Computed values

DFT (PBE) run on PdSn4(001) surface (space group Ccce), 9.8 Å thin film finished: mean nearest-neighbour distance = 2.721 Å, geometric slab thickness excluding atomic radii = 8.381 Å, shortest interatomic distance = 2.678 Å
PBE+D3(BJ) run on In6TeSSe4 (space group Cm), ultrathin sheet, 1 monolayer finished: mean nearest-neighbour distance = 2.643 Å, thickness excluding van der Waals radii = 5.656 Å, cell parameter a = 4.043 Å, unit-cell edge length b = 20.90 Å
PBE+D3(BJ) run on NbWS4 (space group Cm), ultrathin sheet, thickness of 2 layers finished: mean nearest-neighbour distance = 2.419 Å, thickness excluding van der Waals radii = 9.076 Å, mean interlayer distance = 5.919 Å
DFT (PBEsol) run on C40 NbSi2(0001) surface (space group P6222), 4.4 Å thin film finished: mean nearest-neighbour distance = 2.552 Å, geometric slab thickness excluding atomic radii = 2.332 Å, shortest interatomic distance = 2.552 Å
DFT (r2SCAN) run on In2AlAs2Sb (space group Imm2), (100) surface, 8.7 Å film finished: mean nearest-neighbour distance = 2.576 Å, geometric slab thickness excluding atomic radii = 7.096 Å, shortest interatomic distance = 2.429 Å
DFT (PBEsol) run on LuF3(10-10) surface (space group P-3m1), 16.5 Å thin film finished: mean nearest-neighbour distance = 2.152 Å, geometric slab thickness excluding atomic radii = 15.36 Å, shortest interatomic distance = 2.095 Å
DFT (PBEsol) run on TaC, (11-20) film, about 8 Å thick, with Nb for the outermost Ta finished: mean nearest-neighbour distance = 2.139 Å, thickness excluding van der Waals radii = 5.870 Å, distance from a substituent to the closest unsubstituted atom of the slab = 2.033 Å
DFT (PBE) run on Cd2Zn3S3Te2 (space group R3m), (11-20) surface, 4.2 Å film finished: mean nearest-neighbour distance = 2.412 Å, geometric slab thickness excluding atomic radii = 3.252 Å, shortest interatomic distance = 2.267 Å
DFT (PBE) run on Au3In2Bi(010) surface (space group C2/m), 5.4 Å thin film finished: mean nearest-neighbour distance = 2.923 Å, geometric slab thickness excluding atomic radii = 3.032 Å, shortest interatomic distance = 2.895 Å
DFT (PBEsol) run on SrPd2As2 (space group P4/nmm), (100) surface, 4.4 Å film finished: mean nearest-neighbour distance = 2.585 Å, geometric slab thickness excluding atomic radii = 2.685 Å, shortest interatomic distance = 2.473 Å
DFT (PBEsol) run on Nb2C(100) surface (space group Pnma), 10.9 Å thin film finished: mean nearest-neighbour distance = 2.133 Å, geometric slab thickness excluding atomic radii = 9.441 Å, shortest interatomic distance = 2.077 Å
DFT (PBEsol) run on rock salt TiN(110) surface (space group Fm-3m), 8.9 Å thin film finished: mean nearest-neighbour distance = 2.033 Å, geometric slab thickness excluding atomic radii = 7.376 Å, shortest interatomic distance = 1.976 Å